* Nd2TcN3 (Immm): r2SCAN bulk modulus 175 GPa
* (101)-oriented Ruddlesden-Popper Sr3Fe2O6 surface: r²SCAN+U surface energy per unit area 0.91 J/m2
* Ca11Si9As16 (P1): HSE06 calculated bandgap energy 1.18 eV
* VRu4Si3 (P4/mmm): r2SCAN ρ_calc 8.91 g/cc, E_compound − E_competing phases 11 meV atom⁻¹, cohesive energy (E_coh) 6.12 eV/atom, total density of states (TDOS) at E_F 0.17 per eV per atom
* Cu3InTe4 (P-4m2), neutral Cu vacancy (VCu): r²SCAN+rVV10 vacancy-induced change in total magnetic moment 0.00 μ_B
* CdZn2S3 (Cmc21), neutral Zn vacancy, Zn-rich: r²SCAN+rVV10 E_form 4.46 eV
* BaPdTeO6 (P312): r2SCAN net magnetic moment μ 0.00 μB/atom
* Ti2PbC (P63/mmc), (0001) surface: r²SCAN+rVV10 surface energy per unit area 1.63 J/m2
* Nb6OsPt (Pm-3): r2SCAN volume per atom 17.2 Å^3/atom
* BiScO3 (R3c): r²SCAN+rVV10 heat of formation -2.61 eV/atom
* olivine-type Mg2SiSe4, neutral Se vacancy (VSe), Se-rich: r2SCAN E_form 2.58 eV
* Ba3ZnIr2O9 (P63/mmc): r2SCAN maximum on-site magnetic moment 0.34 μ_B, magnetization 0.00 T, FM stabilisation energy against the most favourable competing order -17 meV per magnetic atom